DFT results

compound	symmetry	functional	volume [Å³ per atom]
tetragonal SnGaKS4	I-4	DFT-HSE06	28.9
orthorhombic NiPt2Rh3Fe2	Amm2	PET-OMat-S (machine-learned potential)	13.6